Computed values

[DFT-r2SCAN] CdZn3O4 (I-42m), (100) facet, 11.7 Å thin film: EA = 6.05 eV